With r2SCAN ΔSCF, we obtain for an O atom (neighbours Ga at 1.83 Å (which has 4 O), Ga at 1.92 Å (5 O), Ga at 1.98 Å (5 O)) in a-InGaZnO (In:Ga:Zn = 1:4:1) (non-defective cell, melt-quench realization 1) (remark: not checked against measurements; a learned potential made the glass) a XPS chemical shift ΔEb of the O 1s level relative to its mean in the defect-free film of -0.27 eV.

With ωB97M-V//ωB97X-D3(BJ), we obtain for the SnF₂(OH)⁺ + OH + 2e⁻ channel in electron ionization of gas-phase SnF₂(OH)₂ (remark: not checked against measurements) a 0 K thermochemical limit for the reaction of 13.05 eV.

With ωB97X-D3(BJ), we obtain for gaseous SiCl(NH3) (name: amminechlorosilicon) a Si–Cl separation of 2.149 Å, a Si–N separation of 2.064 Å and a θ(Cl–Si–N) of 88 degrees.

With r2SCAN ΔSCF on r2SCAN+rVV10 geometries, we obtain for a surface O atom (bonded to 2 Al, and to Hf of the adsorbate; level with the adsorbate-free surface's top heavy atom; one of 3 alike) beside the adsorbed product of the step O-H* + (O)2HfCl2* → (O)3HfCl* + HCl (earlier: HfCl4 binds at O-H and loses Cl as HCl, then the grafted group loses Cl as HCl to another O-H) on α-Al₂O₃ (0001) (hydroxylated, bridging OH: 15.3 nm⁻²) (areal coverage of 0.73 per square nanometer) (remark: its lab check passed, but had no case like this; the product may have lower forms) a binding energy Eb of the oxygen 1s level with respect to the vacuum level of the surface without adsorbates (calibrated to one measured line) of 534.33 eV, an O 1s relative binding energy (substrate line set to zero) of 0.09 eV, an initial-state component of the O 1s binding energy shift with respect to the substrate line of 0.12 eV and a final-state (screening) contribution to the O 1s binding energy shift from the substrate line of -0.03 eV.